First-principles data

Calculations on La4N2SSe2 (#12) with DFT (PBEsol) yield a hole effective mass (harmonic mean over directions) of 0.590 m0, an isotropic shear modulus μ (Hill approximation) of 29.04 GPa, an E_Hill of 75.18 GPa, a Voigt-Reuss-Hill Poisson ratio ν_VRH of 0.294 and an aggregate compressional wave velocity VP of 4.051 km s⁻¹.
Calculations on platinum replacing silver (PtAg) (6-fold site) in Ag2S (#63) (1-in-16 replacement) with DFT (PBEsol) yield a unit cell dimension a of 4.497 Å, a b of 7.403 Å, a c-axis lattice parameter of 7.189 Å, a doped-site bond distance d_avg, averaged over the 2 nearest neighbours of 2.274 Å and a relative change in mean atomic volume of 2.512 %.
Calculations on Nb3MoRu2(110) (#123) (film 9.0 angstroms in thickness) with WC (remark: doubtful) yield a density of states within about 0.2 eV of the Fermi energy of 0.865 states/eV per atom.
With PET-OMAD-S (machine-learned potential), we obtain for Sc8AgGa2 (#12) a B0 of 60 GPa.
With DFT (PBEsol), we obtain for W6Mo (#139) a B0 of 318 GPa.
With DFT (PBEsol), we obtain for CuGe2As3(010) (#9) (film 5.9 angstroms in thickness) (remark: doubtful) a WF of 4.92 eV.
Calculations on a neutral Fr vacancy in FrSbO3 (P-1) (30-atom cell) with r2SCAN+D3(BJ)-ATM (remark: doubtful: it relaxed to a cell whose proportions differ from the given one's by over 8%) yield a computed maximum gap around the Fermi energy of 2.288 eV and a computed gap between the highest occupied and lowest unoccupied levels of 0.941 eV.
Calculations on arsenic replacing tellurium (AsTe) in Hg3Te2Cl2 (#199) (1-in-8 replacement) with rMS-RPBEl (remark: doubtful: it includes the strain energy of another functional's geometry) yield a substitutional energy of 1.02 eV.